Q: What does r²SCAN+rVV10 with HSE06 band edges give for HgCdTe2(100) [zincblende (110)]/Cu3TaTe4(110)?
A: The E_v(HgCdTe2) - E_v(Cu3TaTe4) is -0.0574 eV and the E_c(HgCdTe2) - E_c(Cu3TaTe4) is -1.26 eV.

Q: What does r²SCAN+rVV10 with HSE06 band edges give for K2O(111)/SrMoO4(001)?
A: The E_v(K2O) - E_v(SrMoO4) is 4.06 eV and the E_c(K2O) - E_c(SrMoO4) is 2.09 eV.

Q: What does r²SCAN+rVV10 with HSE06 band edges give for P63/mmc YCuO2(11-22) on F-43m ZnTe(100)?
A: The E_v(YCuO2) - E_v(ZnTe) is -1.31 eV and the E_c(YCuO2) - E_c(ZnTe) is 0.588 eV.

Q: What does r²SCAN with HSE06 band edges give for Au3Nb on an a-HfO2 substrate (remark: a learned potential made the glass; doubtful)?
A: The barrier height Φ_Bp is 3.27 eV.

Task: estimate the r²SCAN+rVV10 with HSE06 band edges result for YTaO4(001)/GaAs(110).
Answer: E_v(YTaO4) - E_v(GaAs) -3.99 eV and E_c(YTaO4) - E_c(GaAs) 0.334 eV

Q: What does r²SCAN+rVV10 give for Au(110) deposited on TlBr(110)?
A: The shortest nearest-neighbor distance across the interface is 2.69 angstrom and the interface dipole (ID) is 0.365 eV.

Q: What does r²SCAN+rVV10 give for P4mm BaTiO3(100) on C2/m Gd3BiO3(100)?
A: The shortest nearest-neighbor distance across the interface is 1.94 angstrom.

Task: estimate the HSE06 + spin-orbit coupling result for an AlSb/InAs0.8125Sb0.1875 heterostructure on a (110) InAs substrate.
Answer: E_c(InAs0.8125Sb0.1875) - E_c(AlSb) -1.24 eV, E_v(AlSb) - E_v(InAs0.8125Sb0.1875) 0.0125 eV, theoretical bandgap of AlSb 1.36 eV and theoretical bandgap of InAs0.8125Sb0.1875 0.136 eV

Task: estimate the r²SCAN+rVV10 result for SmSI(0001) deposited on InSiTe3(0001).
Answer: ideal work of separation (W_sep) 0.179 J m⁻², shortest nearest-neighbor distance across the interface 3.88 angstrom and interface dipole (ID) -0.0674 eV

Task: estimate the HSE06 with r²SCAN's spin-orbit shift result for PbI2 on GaSe.
Answer: theoretical bandgap of GaSe 2.98 eV and theoretical bandgap of PbI2 2.54 eV

Task: estimate the r²SCAN+rVV10 result for ZnIn2Se4(100) deposited on KMgF3(100).
Answer: ideal work of separation (W_sep) 0.173 J m⁻², shortest nearest-neighbor distance across the interface 2.95 angstrom and interface dipole (ID) -0.150 eV

Task: estimate the r²SCAN+rVV10 result for monoclinic MoO2(10-1) deposited on Sr3P4(010) (remark: this method failed a lab check: work of separation).
Answer: ideal work of separation (W_sep) 1.30 J m⁻²

Q: What does r²SCAN give for Ir on CdTe(110)?
A: The specific interface energy γ_i is 1.54 J m⁻².

Q: What does r²SCAN+rVV10 with HSE06 band edges give for BaZrO3(100)/Si(110), coincidence cell 2?
A: The E_v(BaZrO3) - E_v(Si) is -2.41 eV and the E_c(BaZrO3) - E_c(Si) is 1.16 eV.

Q: What does r²SCAN+rVV10 with HSE06 band edges give for a film of Ag(001) on V2O5(001)?
A: The barrier height Φ_Bn is 0.525 eV.

Task: estimate the r²SCAN+rVV10 result for TaSe3(001) deposited on AlP(110).
Answer: shortest nearest-neighbor distance across the interface 2.33 angstrom and interface dipole (ID) 0.885 eV